Formula, System, Method, Remark, Result
α-cristobalite SiO2(101) at a hydroxyl coverage of 4.9 nm⁻² (one OH per silanol Si), "reaction O-SiH3* + O → O-SiH2* + OH (hydrogen abstraction by a radical; following O-H* + SiH3(NiPr2) → O-SiH3* + HNiPr2; the grafted Si is bonded to one O of the surface), 1.63 nm² surface cell", rev-vdW-DF2//r2SCAN+rVV10, not checked against measurements; no saddle was found, "overall barrier E_b (biggest climb from any state to a downstream state, up to and including desorption) 0.56 eV"
inward transport of hydrogen atoms at the (10-10)-oriented ruthenium surface, "θ_H = 10.1 nm⁻² (7 atoms/cell), least-bound atom, IS: lowest subsurface minimum at depth ≤ 2.15 Å, FS: lowest minimum at depth 2.15–4.3 Å, rest of the adlayer still adsorbed", RPBE on rescaled rev-vdW-DF2 geometries, not checked against measurements; the saddle leads to a state with another adatom moved, overall electronic energy barrier (w/o ZPVE) 0.63 eV
GaF3(01-12) with one added GaF3 unit, "ligand transfer F* + Si(CH3)4 → CH3* + SiF(CH3)3, which hands CH3 to the added Ga atom (originally bonded to 6 F), 2.01 nm² cell", r2SCAN+rVV10, this method missed its lab check on barriers; a higher saddle may lie on the way; a surface atom is also pulled from its site; the barrier may be largely the molecule's release from another site; the product has a lower form; the saddle covers only part of the step; the saddle may be that of another motion, largest cumulative energy rise from any state to a later one on the reaction and desorption pathway 1.43 eV
bare Ir(111), "reaction F* + SiMe3* → SiMe3F (ligand's removal by a reducing agent's fragment; following SiMe3F → SiMe3* + F*; the grafted Si is bonded to one Ir of the surface), 1.02 nm² cell", RPBE//r2SCAN+rVV10, not checked against measurements; a higher saddle may lie on the way; other bonds change too, "max(E_j − E_i) over all states i and later states j of the reaction path, including the desorbed state 0.66 eV"
LiF(100), "ligand transfer F* + Al(NMe2)3 → NMe2* + AlF(NMe2)2, which hands NMe2 to a top Li atom (originally bonded to 5 F), 1.18 nm² cell", RPBE//r2SCAN+rVV10, r2SCAN+rVV10 missed its lab check on barriers; a higher saddle may lie on the way; a lower path may exist; a surface atom is also pulled from its site; the product has a lower form; the saddle may be that of another motion, largest cumulative energy rise from any state to a later one on the reaction and desorption pathway 2.37 eV
inward migration of fluorine at the Ni/Si-terminated (010) surface of NiSi, "lattice setting b < a < c, most weakly held atom of the F overlayer at 5.2 × 10¹⁴ atoms/cm² (3 per cell), the remaining atoms left on the surface, initial state the most stable site at depth ≤ 2.15 Å, final state the most stable site at depth 2.15–4.3 Å", rev-vdW-DF2, "not checked against measurements; a host atom moved far off its site; metastable, as a structure with a displaced host atom lies lower; a whole plane shifted sideways, so it may depend on the slab's size", overall electronic energy barrier (w/o ZPVE) 1.28 eV; zero-point energy (ZPE) contribution to the activation barrier -0.01 eV; rate prefactor ν at 300 °C 3.4e+12 s⁻¹
MgF2 (110), "ligand transfer F* + AlCl(CH3)2 → CH3* + AlFCl(CH3), which hands CH3 to a top Mg atom (originally bonded to 5 F), surface unit cell of 1.58 nm²", HSE06-D3(BJ)//r2SCAN+rVV10, r2SCAN+rVV10 missed its lab check on barriers; a higher saddle may lie on the way; a lower path may exist; the barrier may be largely the molecule's release from another site; the product has a lower form; the saddle may be that of another motion, largest cumulative energy rise from any state to a later one on the reaction and desorption pathway 3.99 eV
inward transport of sulfur atoms at the (111)-oriented molybdenum surface, "1.9 S atoms/nm², from the most stable surface site to the most stable site 2.15–4.3 Å below the surface", r2SCAN+rVV10 on rescaled rev-vdW-DF2 geometries, not checked against measurements; the saddle leads to a state with a displaced host atom, overall electronic energy barrier (w/o ZPVE) 6.99 eV
F-terminated β-Ga2O3(010) (11.6 F/nm²), "ligand transfer F* + AlCl2(CH3) → Cl* + AlFCl(CH3), which hands Cl to a top Ga atom (originally bonded to 3 F and 2 O), surface unit cell of 1.37 nm²", r2SCAN+rVV10, "this method missed its lab check on barriers; a higher saddle may lie on the way; a lower path may exist; a more strongly bound state lies off this path; the surface is metastable, as it has a lower form", largest cumulative energy rise from any state to a later one on the reaction and desorption pathway 2.05 eV
outward diffusion of N at the Cu(100) surface, "the most weakly bound atom of an adsorbed layer of 5.1 N atoms/nm² (3 per cell), with the others left on the surface, from its most stable site up to 2.15 Å deep to that on the surface", rev-vdW-DF2, not checked against measurements, overall electronic energy barrier (w/o ZPVE) 0.49 eV; zero-point energy (ZPE) contribution to the activation barrier -0.02 eV; rate prefactor ν at 300 °C 7.2e+12 s⁻¹
InF3 (01-12), "ligand transfer F* + SiCl4 → Cl* + SiFCl3, which hands Cl to a top In atom (originally bonded to 6 F; already with 1 Cl in place of as many F), surface unit cell of 1.17 nm²", ωB97M-V//r2SCAN+rVV10, r2SCAN+rVV10 missed its lab check on barriers; a lower path may exist; other bonds change too; the product has a lower form, largest cumulative energy rise from any state to a later one on the reaction and desorption pathway 0.91 eV
"IrO2 (110) surface, no adsorbates", "etch step *Ir + *OH + HBr(g) → *Ir-Br + H2O(g) (HBr turning OH into H2O; once the site has reacted with 1 HBr), surface unit cell of 1.20 nm²", r2SCAN+rVV10, not checked against measurements; a better way to the gas may need less; no saddle was found, largest cumulative energy rise from any state to a later one on the reaction and desorption pathway 2.66 eV
m-ZrO2(-111) fluorinated to 18.0 F per nm², "ligand transfer F* + NbCl5 → Cl* + NbFCl4, which hands Cl to a top Zr atom (originally bonded to 5 F and 3 O), surface unit cell of 1.33 nm²", r2SCAN+rVV10, "this method missed its lab check on barriers; a higher saddle may lie on the way; other bonds change too; the product has a lower form; the starting site has a lower form; the surface is metastable, as it has a lower form", largest cumulative energy rise from any state to a later one on the reaction and desorption pathway 1.77 eV
otherwise H-terminated diamond(001)-(2×1) surface, "reaction H(g) + SiH3* → SiH2* + H2(g) (abstraction by a radical) at a surface C atom, with an H-terminated C neighbour, 1.01 nm² supercell", HSE06-D3(BJ)//r2SCAN+rVV10, r2SCAN+rVV10 missed its lab check on barriers; no saddle was found, "max(E_j − E_i) over all states i and later states j of the reaction path, including the desorbed state 0.07 eV"
"hydroxylated (111) surface of bixbyite-type In2O3, bearing 3.4 bridging OH groups per square nanometre", "reaction O-H* + Sn(tBu)(NMe2)3 → O-Sn(tBu)(NMe2)2* + HNMe2 (first ligand exchange), surface cell area 1.78 nm²", HSE06-D3(BJ)//r2SCAN+rVV10, "r2SCAN+rVV10 missed its lab check on barriers; the path ends above the lowest product, and the step's own rise may be far lower", "max(E_j − E_i) over all states i and later states j of the reaction path, including the desorbed state 0.69 eV"
"hydroxylated (-111) surface of monoclinic HfO2, bearing 2.3 terminal and 2.3 bridging OH groups per square nanometre", "reaction O-H* + Cu(hfac)(vtms) → O-Cu(vtms)* + Hhfac (first ligand exchange; vtms = vinyltrimethylsilane), surface cell area 1.31 nm²", RPBE//r2SCAN+rVV10, "r2SCAN+rVV10 missed its lab check on barriers; a higher saddle may lie on the way; a lower path may exist; other bonds change too; the path ends above the lowest product, and the step's own rise may be far lower", "max(E_j − E_i) over all states i and later states j of the reaction path, including the desorbed state 2.61 eV"
α-PdCl2 (110), "ligand transfer Cl* + Hacac → acac* + HCl, which hands acac to a top Pd atom (originally bonded to 4 Cl), surface unit cell of 1.55 nm²", HSE06-D3(BJ)//r2SCAN+rVV10, r2SCAN+rVV10 missed its lab check on barriers; a lower path may exist; the product has a lower form; the saddle may be that of another motion, largest cumulative energy rise from any state to a later one on the reaction and desorption pathway 2.89 eV
Cl in-diffusion at γ-TiAl(110) with Al termination, "indices of the four-atom cell, 1.5 Cl atoms/nm², from its most stable site on the surface to that up to 2.15 Å deep", r2SCAN+rVV10 on rescaled rev-vdW-DF2 geometries, not checked against measurements; the slab may have a lower magnetic state; the saddle leads to a state with a displaced host atom, overall electronic energy barrier (w/o ZPVE) 4.33 eV
inward diffusion of H at the Si/Ti-terminated C54-TiSi2(131) surface, "axes a < b < c, 1.4 H atoms/nm², from its most stable site up to 2.15 Å deep to that 2.15 to 4.3 Å deep", RPBE on rescaled rev-vdW-DF2 geometries, not checked against measurements, overall electronic energy barrier (w/o ZPVE) 0.38 eV
six-coordinate site of α-AlF3(01-12), "ligand transfer F* + BBr3 → Br* + BFBr2, which hands Br to a top Al atom (originally bonded to 6 F), surface unit cell of 1.92 nm²", r2SCAN+rVV10, this method missed its lab check on barriers; a more strongly bound state lies off this path, largest cumulative energy rise from any state to a later one on the reaction and desorption pathway 1.07 eV
inward diffusion of F at the Si-terminated TaSi2(10-12) surface, "the most weakly bound atom of an adsorbed layer of 4.9 F atoms/nm² (5 per cell), with the others left on the surface, from its most stable site on the surface to that up to 2.15 Å deep", rev-vdW-DF2, not checked against measurements, overall electronic energy barrier (w/o ZPVE) 3.66 eV; zero-point energy (ZPE) contribution to the activation barrier 0 eV; rate prefactor ν at 300 °C 8.7e+11 s⁻¹
six-coordinated surface site of ScF3(100), "ligand transfer F* + AlCl(CH3)2 → CH3* + AlFCl(CH3), which hands CH3 to a top Sc atom (originally bonded to 6 F), surface unit cell of 1.62 nm²", HSE06-D3(BJ)//r2SCAN+rVV10, r2SCAN+rVV10 missed its lab check on barriers; a higher saddle may lie on the way; a more strongly bound state lies off this path, largest cumulative energy rise from any state to a later one on the reaction and desorption pathway 2.90 eV
outward migration of hydrogen at Pd(111), "weakest-bound H_ads of 6 per cell (10.1 atoms nm⁻²), starting 2.15–4.3 Å below the surface and ending in the first 2.15 Å below it, both at minimum-energy sites, coadsorbates staying on the surface", BEEF-vdW on rescaled rev-vdW-DF2 geometries, not checked against measurements, overall electronic energy barrier (w/o ZPVE) 0.11 eV
inward diffusion of N at the Mo/Si-terminated tetragonal MoSi2(110) surface, "the most weakly bound atom of an adsorbed layer of 9.3 N atoms/nm² (5 per cell), with the others left on the surface, from its most stable site on the surface to that up to 2.15 Å deep", BEEF-vdW on rescaled rev-vdW-DF2 geometries, "not checked against measurements; the layer reconstructs the surface, and other reconstructions may be lower; metastable, as a structure with another adatom moved lies lower; a whole plane shifted sideways, so it may depend on the slab's size", overall electronic energy barrier (w/o ZPVE) 1.14 eV